DFT results

compound  symmetry  case  method  remark  result
HfTiO4  P21  (100) surface, 4.9 Å film  DFT (PBE)  -  E_vac − E_VBM 7.37 eV
Si2CGe  P3m1  H_i^{0} center, 32-atom cell, μi = μi(pure element)  r2SCAN meta-GGA  -  defect formation energy 1.04 eV
TiGeSi  F222  Zn_Ge center, site fraction 1/12  DFT-LDA  doubtful: it includes the strain energy of another functional's geometry  substitution energy E_sub 0.73 eV
(111) L12 ZrIr3 surface  -  film thickness 6.9 Å  DFT (PBE)  -  workfunction 4.82 eV
rock-salt HfN  Fm-3m  (001) surface, 11.3 Å film  DFT (PBE)  -  specific surface energy 1.42 J/m^2
SnPbSe2  P4/mmm  -  DFT (PBEsol)  -  a-axis length 4.264 Å; c-axis lattice parameter 6.039 Å; density 7.316 g/cm3; ⟨dNN⟩ 3.015 Å; mean interatomic distance between selenium and its 6 nearest neighbouring atoms 3.017 Å
(11-20) ordered Ga0.5Al0.5N surface  P3m1  film thickness 6.3 Å  PET-OMAD-S (machine-learned potential)  -  specific surface energy 2.06 J/m^2
Na2CaOF2  P4/mmm  K_Ca center, (001) biaxial strain ε∥ = +1% (ordered-cell indexing), 1 of 4 sublattice sites  PBE+D3(BJ)  -  largest on-site spin moment 0.384 Bohr magnetons
(11-20) SnSi5 surface  P3m1  8.0 Å thick hydrogen-passivated film  PW91  -  conduction band minimum below the vacuum level 3.56 eV
TiCrC2  R-3m  Mo_Cr center, site fraction 1/7  rev-vdW-DF2  -  DOS within ~0.4 eV of EF 0.523 states/eV per atom
InSn  Pm-3m  -  DFT (PBE)  doubtful  DOS within ~0.4 eV of EF 0.570 states/eV per atom; ΔH_mix from the Im-3m end members In and Sn 12.75 meV/atom
ordered Hf0.5Zr0.5Se2  -  2D sheet  GLLB-SC  -  calculated VBM–CBM gap 1.11 eV
HfZrSnSe6  P312  2D sheet, 1-layer  DFT (PBE)  doubtful: the gap is so narrow that the bands may be crossed or inverted  calculated VBM–CBM gap 0.13 eV
K5Cl3Br2  R-3m  (11-20) surface, 4.5 Å film  AM05  doubtful: it includes the strain energy of another functional's geometry  specific surface energy 0.21 J/m^2
(100) ordered ZnS0.8Te0.2 surface  I-4m2  film thickness 7.8 Å  DFT (PBEsol)  -  conduction band minimum below the vacuum level 3.64 eV
Zr4CP4  I4/mmm  (100) surface, 6.9 Å film  r2SCAN meta-GGA  -  workfunction 4.08 eV
In2SeS  P63mc  sheet, 1 layer  PBE+D3(BJ)  doubtful  conduction band minimum below the vacuum level 4.54 eV
(010) ordered Si0.5Ge0.5 surface  Cm  6.0 Å thick hydrogen-passivated film  DFT (PBE)  -  slab thickness between the outermost non-H nuclei 3.951 Å; minimum interatomic distance excluding H atoms 2.356 Å
(0001) D024 HfPd3 surface  P6_3/mmc  film thickness 20.9 Å  DFT (PBEsol)  -  calculated VBM–CBM gap 0.00 eV
Al3SbAs2  P3m1  (11-20) surface, 8.3 Å film  HSE06@PBE  -  calculated min. direct gap 1.833 eV
YScTa2Ga4As4  C222  neutral Ta vacancy, 24-atom cell, from the pure elements  DFT (PBEsol)  -  defect formation energy 1.95 eV
SnPtSe4  -  V_Sn^{0} center in a sheet, biaxial strain ε∥ = -2%, cell size 36 atoms, pure-element references  DFT (PBEsol)  -  defect formation energy 4.13 eV
Al3GaP2As2  Pm  -  vdW-DF  -  E_form -0.62 eV atom⁻¹
In2Ga2P3As  Pmm2  V_As^{0} center, 32-atom cell, μi = μi(pure element)  DFT (PBE)  doubtful: it includes the strain energy of another functional's geometry  defect formation energy 2.15 eV